{"formula": "cleavage of CH3CH2OH* into CH3CH2O* and H* on the (0001) face of ruthenium predosed with 1.9 chd per square nanometre", "case": "1.59 nm² cell, chd: 1,3-cyclohexadiene", "xc": "rev-vdW-DF2", "O-H bond length in the transition state (breaking bond) [angstrom]": 1.40, "magnitude of the imaginary vibrational wavenumber at the saddle point, slab kept rigid [cm⁻¹]": 1193, "Bader charge on the adsorbate in the transition state (net) [e]": -0.39, "zero-point energy correction to the forward activation energy [eV]": -0.22}